Simulation summary

Calculations on cubic Rb2SnBr6 ((110) biaxial strain, ε = -0.5%) with DFT (PBE) yield a strain energy per atom of 0.124 meV per atom and a mean biaxial stress (tension positive) of -0.089 GPa.
With DFT (PBEsol), we obtain for hexagonal La2O2S in P-3m1 (+1.2% biaxial strain in the (11-20) plane) a strain energy per atom of 2.810 meV per atom and a mean biaxial stress (tension positive) of 2.046 GPa.
With DFT (PBEsol), we obtain for chalcopyrite CuGaSe2 in I-42d (+2.4% biaxial strain in the (001) plane, other dimensions held) a strain energy per atom of 11.08 meV per atom and a mean biaxial stress (tension positive) of 3.297 GPa.
With DFT (PBEsol), we obtain for beta-MoSi2 ((0001) biaxial strain, ε = +3.6%) a strain energy per atom of 41.26 meV per atom and a mean biaxial stress (tension positive) of 12.94 GPa.
Calculations on ZnSiN2 in R3m, no. 160 ((0001) biaxial strain, ε = -3%) with DFT (PBE) yield a strain energy per atom of 24.86 meV per atom and a mean biaxial stress (tension positive) of -12.70 GPa.
With MACE-MPA-0 (machine-learned potential), we obtain for an atomically thin sheet of In2GaSe3 (uniaxial strain εxx = +0.5%, x ∥ shortest lattice vector) a strain energy per atom of 0.137 meV per atom and a σ2D (uniaxial, tensile positive) of 0.253 N/m.
Calculations on Ti3B2Si in P63/mmc, no. 194 ((0001) biaxial strain, ε = +1.6%) with CHGNet 0.3.0 (machine-learned potential) yield a strain energy per atom of 2.190 meV per atom and a mean biaxial stress (tension positive) of 1.573 GPa.
Calculations on Si in Ia-3, no. 206 ((001) biaxial strain, ε = +1%) with PET-OMAD-S (machine-learned potential) yield a strain energy per atom of 1.919 meV per atom and a mean biaxial stress (tension positive) of 1.654 GPa.